When GeTe3 in Pmm2 is calculated with r2SCAN+rVV10, the reflectance at a wavelength of 450 nm is 78 %, the reflectance at a wavelength of 550 nm is 70 %, the reflectance at a wavelength of 633 nm is 62 % and the reflectance at a wavelength of 650 nm is 63 %.